r²SCAN gives Cu5ZnIn2 (space group P4/mmm) a permittivity at 633 nm (ε1) of -0.24 and a permittivity at 633 nm (ε2) of 13.
r²SCAN predicts that Ru₂AuAl₃ (space group Cmmm) has a permittivity at 633 nm (ε1) of 4.5 and a permittivity at 633 nm (ε2) of 20.
r²SCAN predicts that CaPtP (space group P2₁3) has a permittivity at 633 nm (ε1) of 7.0 and a permittivity at 633 nm (ε2) of 14.
r2SCAN+rVV10 gives Ag₃SnTe₄ (space group I-42m) a permittivity at 633 nm (ε1) of 3.4 and a permittivity at 633 nm (ε2) of 4.9.
r²SCAN predicts that Mg₄RuPtGe₂ (space group P-6m2) has a permittivity at 633 nm (ε1) of 3.8 and a permittivity at 633 nm (ε2) of 15.
r²SCAN gives Sc₆CBi₂ (space group Fm-3m) a permittivity at 633 nm (ε1) of 4.2 and a permittivity at 633 nm (ε2) of 10.
r²SCAN gives YScPd2 (space group P4/mmm) a permittivity at 633 nm (ε1) of -5.6 and a permittivity at 633 nm (ε2) of 7.1.
r²SCAN gives ScMoNi6 (space group Pmm2) a permittivity at 633 nm (ε1) of -3.3 and a permittivity at 633 nm (ε2) of 32.